{"formula": "FeErF₆", "sg": "Fm-3m", "xc": "r²SCAN", "formation energy [eV/atom]": -3.52}
{"formula": "Fe₇Li₅O₁₂", "sg": "P2/m", "xc": "r²SCAN+U", "formation energy [eV/atom]": -1.84}
{"formula": "Pt₈LaSrB₂", "sg": "P6/mmm", "xc": "r²SCAN", "formation energy [eV/atom]": -0.83}
{"formula": "minyulite (KAl₂(PO₄)₂F·4H₂O)", "xc": "HSE06+D3", "formation energy [eV/atom]": -2.05}
{"formula": "cryolite-type YNa₃Cl₆", "xc": "r²SCAN+rVV10", "formation energy [eV/atom]": -2.37}
{"formula": "Ti₄Cu₃YO₁₂", "sg": "Im-3", "xc": "r²SCAN", "formation energy [eV/atom]": -2.66}
{"formula": "SbF₃", "sg": "Ama2", "xc": "r²SCAN+rVV10", "formation energy [eV/atom]": -2.51, "observed": "formation enthalpy = -909 kJ/mol, or -2.36 eV/atom (298 K)"}
{"formula": "OsMn", "sg": "Pmma", "xc": "r²SCAN", "formation energy [eV/atom]": -0.06}
{"formula": "BaTiP₂O₈", "sg": "P-3m1", "xc": "r²SCAN", "formation energy [eV/atom]": -2.95}
{"formula": "BiYCa₂O₆", "sg": "R3", "xc": "r²SCAN", "formation energy [eV/atom]": -2.66}
{"formula": "Sc3MgC4", "sg": "Immm", "xc": "r²SCAN", "formation energy [eV/atom]": -0.46}
{"formula": "V₃O₇", "sg": "C2/c", "xc": "r²SCAN+U", "formation energy [eV/atom]": -2.35, "observed": "formation enthalpy = -2327.9 kJ/mol (298 K)"}